Simulation summary

aqueous-phase scission of the indium–oxygen bond in In(OH)F(H2O)-OIn(OH)2(H2O) (a molecular model for In2O3) by HCl, microsolvated by 3 additional waters, etchant at 1 mol L⁻¹ with its components already associated, alternative to the lowest-energy path found, new group first adds to the metal | r²SCAN-D4/SMD//B3LYP-D4 (remark: this method missed its lab check; the metal has fewer neighbors than in many solids, so may react far more easily than its film; the metal may hold too few waters; ωB97M-V's barriers on metals are below measured ones; forms with a further bridge, which can be much lower, were left out) | overall free-energy barrier ΔG‡ (25 °C, largest climb from the reactants or any earlier minimum) 44.7 kJ/mol
aqueous Si(CH2SiH3)(OH)2-CH2SiH3 + H2O reaction (Si–C cleavage, cluster model of SiC or SiCO), direct pathway with no adduct intermediate, in pure water, 3 extra water molecules treated explicitly | LC-ωPBE-D3(BJ)/SMD//B3LYP-D4 (remark: this method missed its lab check) | overall free-energy barrier ΔG‡ (25 °C, largest climb from the reactants or any earlier minimum) 199.6 kJ/mol | log₁₀(k_TST/s⁻¹) per bond (pure H₂O, 25 °C) -22.2
reaction in water in which HO2⁻ retains its O–O bond while cleaving the Si–O bond of a Si(OSiH3)3-OH cluster used to model SiO2, explicit solvation by 3 further H2O, 1 mol dm⁻³ etchant, by an associative mechanism | LC-ωPBE-D3(BJ)/SMD//B3LYP-D4 (remark: this method missed its lab check) | overall free-energy barrier ΔG‡ (25 °C, largest climb from the reactants or any earlier minimum) 77.0 kJ/mol | log10 of the Eyring rate constant per bond (s⁻¹) at 25 °C and 1 M etchant -0.7
aqueous cleavage of the Al-O bond of [Al(OH)3-OSi(OH)3]⁻ (a cluster model of a silicate of Al) by HF with H3O⁺, pathway with the new ligand coordinating to the metal first, 3 additional explicit waters, preformed etchant complex at 1 mol/L | ωB97M-V/C-PCM//B3LYP-D4 (remark: this method missed its lab check; the metal has fewer neighbors than in many solids, so may react far more easily than its film; the metal may hold too few waters; ωB97M-V's barriers on metals are below measured ones; forms with a further bridge, which can be much lower, were left out) | overall free-energy barrier ΔG‡ (25 °C, largest climb from the reactants or any earlier minimum) 40.6 kJ/mol | log10 of the Eyring rate constant per bond (s⁻¹) at 25 °C and 1 M preassociated etchant 5.7
the aqueous cleavage of the Si-Si bond of Si(OSiH3)(SiH3)2-SiH3 (a cluster model of silicon under its native oxide) by HF2⁻, 3 further explicit waters, etchant at 1 mol/L, direct path with no adduct | LC-ωPBE-D3(BJ)/SMD//B3LYP-D4 (remark: this method missed its lab check; B3LYP-D4 and ωB97M-V disagree, so the saddle may be misplaced; a lower path may exist) | overall free-energy barrier ΔG‡ (25 °C, largest climb from the reactants or any earlier minimum) 120.6 kJ/mol | log10 of the Eyring rate constant per bond (s⁻¹) at 25 °C and 1 M etchant -8.3
the aqueous cleavage of the Si-C bond of SiF3-CH3 (a cluster model of a low-k organosilicate) by acid hydrolysis with H3O⁺, no further explicit waters, etchant at 1 mol/L, direct path with no adduct | r²SCAN-D4/SMD//B3LYP-D4 (remark: this method missed its lab check; with so few waters the separated reactants lie too high, so the etchant seems too reactive) | overall free-energy barrier ΔG‡ (25 °C, largest climb from the reactants or any earlier minimum) 175.7 kJ/mol | log10 of the Eyring rate constant per bond (s⁻¹) at 25 °C and 1 M etchant -18.0
bond-breaking attack of two HF on the Si–Si bond of the Si model cluster SiH2(SiH3)-SiH3 in water, adduct-free direct pathway, 1 M etchant as a preformed complex, 3 added explicit waters | PBE0-D3(BJ)/SMD//B3LYP-D4 (remark: this method missed its lab check) | overall free-energy barrier ΔG‡ (25 °C, largest climb from the reactants or any earlier minimum) 126.0 kJ/mol | log10 of the Eyring rate constant per bond (s⁻¹) at 25 °C and 1 M preassociated etchant -9.3
H2SO4 attack on cluster-modeled low-k organosilicate (Si(CH3)3-OSiH3) in water with Si-O bond rupture, adduct-free direct pathway, 1 M etchant as a preformed complex, 3 added explicit waters | ωB97M-V/C-PCM//B3LYP-D4 (remark: this method missed its lab check) | overall free-energy barrier ΔG‡ (25 °C, largest climb from the reactants or any earlier minimum) 85.3 kJ/mol | log10 of the Eyring rate constant per bond (s⁻¹) at 25 °C and 1 M preassociated etchant -2.1
HF attack on cluster-modeled low-k organosilicate (Si(OH)3-CH3) in water with Si-C bond rupture, extra explicit waters: 3, etchant: 1 M, mechanism: associative, path: alternative to the lowest found | ωB97M-V/SMD//B3LYP-D4 (remark: this method missed its lab check) | overall free-energy barrier ΔG‡ (25 °C, largest climb from the reactants or any earlier minimum) 171.2 kJ/mol
the aqueous cleavage of the B-O bond of [B(OH)F2-OSiH3]⁻ (a cluster model of borosilicate glass) by HF2⁻, 3 further explicit waters, etchant at 1 mol/L, dissociative path | ωB97M-V/SMD//B3LYP-D4 (remark: this method missed its lab check; continuum solvation is poor at so high a charge; rough, as its top isn't a saddle) | overall free-energy barrier ΔG‡ (25 °C, largest climb from the reactants or any earlier minimum) 86.4 kJ/mol | log10 of the Eyring rate constant per bond (s⁻¹) at 25 °C and 1 M etchant -2.3 | per-bond log_10(k_TST/L mol⁻¹ s⁻¹) at 25 °C in the dilute limit -2.3
acid hydrolysis of the Si–O bond in the SiO2 cluster model Si(OH)2F-OSiH3 by aqueous H3O⁺, explicit solvation by 3 further H2O, 1 mol dm⁻³ etchant, by an associative mechanism | DLPNO-CCSD(T)/CBS//B3LYP-D4 plus ωB97M-V/SMD solvation (remark: this method missed its lab check; probably too high, as the hydronium must stay beside the bond) | overall free-energy barrier ΔG‡ (25 °C, largest climb from the reactants or any earlier minimum) 95.5 kJ/mol | log10 of the Eyring rate constant per bond (s⁻¹) at 25 °C and 1 M etchant -3.9
the aqueous cleavage of the In-O bond of InF2(H2O)-OIn(OH)2(H2O) (a cluster model of In2O3) by HF with H3O⁺, 3 further explicit waters, etchant at 1 mol/L, its parts already together, a path on which the metal first binds the new group | ωB97M-V/C-PCM//B3LYP-D4 (remark: this method missed its lab check; rough, as its top isn't a saddle; the metal has fewer neighbors than in many solids, so may react far more easily than its film; the metal may hold too few waters; ωB97M-V's barriers on metals are below measured ones; forms with a further bridge, which can be much lower, were left out) | overall free-energy barrier ΔG‡ (25 °C, largest climb from the reactants or any earlier minimum) 99.1 kJ/mol | log10 of the Eyring rate constant per bond (s⁻¹) at 25 °C and 1 M preassociated etchant -4.6
Si-C hydrolysis step in acidic wet etching of low-k OSG (modeled by the Si(OH)F2-CH3 cluster) with aqueous H3O⁺, extra explicit waters: 3, etchant: 1 M, mechanism: associative, path: alternative to the lowest found | LC-ωPBE-D3(BJ)/SMD//B3LYP-D4 (remark: this method missed its lab check; probably too high, as the hydronium must stay beside the bond) | overall free-energy barrier ΔG‡ (25 °C, largest climb from the reactants or any earlier minimum) 192.0 kJ/mol
HF-induced Sn–O bond scission in Sn(OH)3-OSi(OH)3 (a cluster representing tin silicate) in water, microsolvated by 3 additional H2O, etchant at 1 M, associative route (new group binds the metal first), not the lowest identified | PBE0-D3(BJ)/SMD//B3LYP-D4 (remark: this method missed its lab check; the metal has fewer neighbors than in many solids, so may react far more easily than its film; the metal may hold too few waters; ωB97M-V's barriers on metals are below measured ones; forms with a further bridge, which can be much lower, were left out) | overall free-energy barrier ΔG‡ (25 °C, largest climb from the reactants or any earlier minimum) 44.0 kJ/mol
the aqueous cleavage of the Si-N bond of Si(NH2)3-NH2 (a cluster model of silicon nitride) by HO2⁻ (keeping its O-O bond), 3 further explicit waters, etchant at 1 mol/L, associative path | DLPNO-CCSD(T)/CBS//B3LYP-D4 plus ωB97M-V/SMD solvation (remark: this method missed its lab check; ωB97M-V's Si-N barriers are far below those from measured etch rates) | overall free-energy barrier ΔG‡ (25 °C, largest climb from the reactants or any earlier minimum) 52.2 kJ/mol | log10 of the Eyring rate constant per bond (s⁻¹) at 25 °C and 1 M etchant 3.6
neutral Si–O bond hydrolysis in Si(OSiH3)F2–OSiH3 (SiO2 cluster model) in water, associative route in pure H₂O, 3 explicit waters in addition to the reactants | PBE0-D3(BJ)/SMD//B3LYP-D4 (remark: this method missed its lab check) | overall free-energy barrier ΔG‡ (25 °C, largest climb from the reactants or any earlier minimum) 48.3 kJ/mol | log₁₀(k_TST/s⁻¹) per bond (pure H₂O, 25 °C) 4.3